Computed values

compound & space group & functional & theoretical blueshift of the absorption onset from the bandgap [eV] & absorption threshold for vertical transitions at α = 10 μm⁻¹ [eV] & α$_{dir}$(589 nm) [per μm] & ideal solar cell efficiency η (thickness L = 0.5 μm, direct absorption) [%] \\
\hline
SrYCu$_2$O$_5$ & P4/mmm & r2SCAN shifted to the HSE06 gap & 0.61 & 1.99 & 36 & 16.5 \\